Simulation summary

SevenNet-0 (machine-learned potential) gives GeSi3C3 (space group R3m) (at 10 GPa) a volume per atom of 10.9 Å³ per atom.